Calculated properties

Hf(OMe)4 adsorbed on bare Ru(0001), molecularly adsorbed at 0.99 per nm² by vdW-DF2 -> shortest Hf(adsorbate)-Ru(surface) bond length 2.71 Å